DFT results

Q: What does GGA-PBEsol give for rhombohedral ordered Mg0.75Hg0.25Te (R3m)?
A: The volume is 33.7 Å3/atom.

Task: estimate the GGA-PBEsol result for GaVO4 (Pmc21) (remark: doubtful).
Answer: CBM effective mass 2.55 m0

Q: What does RPBE give for trigonal Lu2ScMg9 (P-3m1) (lattice fixed to that of Lu2ScTl9)?
A: The density of states N(E) averaged over approximately EF ± 0.4 eV is 0.854 states/eV per atom.

Task: estimate the LDA result for BiSbO4 (Cmmm) (+1.6% biaxial strain in the (001) plane, other dimensions held).
Answer: CBM effective mass 0.36 m0

Q: What does GW (G0W0 from PBE) give for rhombohedral InBN2 (R3m) (at 10 GPa)?
A: The theoretical electronic band gap is 1.69 eV.

Task: estimate the SevenNet-l3i5+D3(BJ) (machine-learned potential) result for monoclinic InGa3AlN5 (Cm) (uniaxial strain ε = +3% along [100]).
Answer: volume 12.2 Å3/atom

Q: What does GGA-PBE give for cubic monocalcium silicate (CaSiO3) (Pm-3m) (lattice fixed to that of PbSiO3)?
A: The ⟨dNN⟩ is 2.029 angstrom and the average nearest-neighbor distance at the 12-coordinate Ca site is 2.650 angstrom.

Q: What does GGA-PBE give for monoclinic Y2HfSiO7 (Cm)?
A: The CBM effective mass is 0.48 m0.

Task: estimate the PBE+D3(BJ) result for hexagonal GaAlBAs3 (P63mc).
Answer: volume 17.9 Å3/atom

Task: estimate the GGA-PBEsol result for orthorhombic ordered Ta0.5Nb0.5P (Imm2) ((001)-plane biaxial strain: +2%).
Answer: cell parameter a 3.373 angstrom, unit-cell parameter b 3.387 angstrom, unit-cell edge length c 11.10 angstrom, density ρ 8.797 g/cm3, ⟨dNN⟩ 2.525 angstrom and minimum first-shell coordination distance d_min of P 2.525 angstrom

Task: estimate the GGA-PBE result for rhombohedral NbSn3O8 (R-3m) (at 2.5 GPa).
Answer: volume 11.5 Å3/atom

Q: What does GGA-PBE give for trigonal Au2Cu (P-3m1) ((0001)-plane biaxial strain: +1.5%)?
A: The volume is 16.4 Å3/atom.

Q: What does PBEsol+D3(BJ) give for tetragonal ordered In0.5Ga0.5Te (P4/mmm)?
A: The volume is 25.7 Å3/atom.

Q: What does GLLB-SC give for monoclinic Al6P3As2Sb (C2) (shear strain of +3.6% between the [010] and [001] directions)?
A: The harmonic mean of the directional hole effective masses is 0.324 m0.

Q: What does GW (G0W0 from LDA) give for Al3P2As (P3m1) (on the lattice of Ga3P2As)?
A: The theoretical electronic band gap is 1.77 eV.

Q: What does MACE-MPA-0 (machine-learned potential) give for Na2Li2OTe (R-3m) (remark: without LO-TO splitting)?
A: The highest phonon wavenumber at q = 0 (without LO–TO splitting) is 424 cm^-1.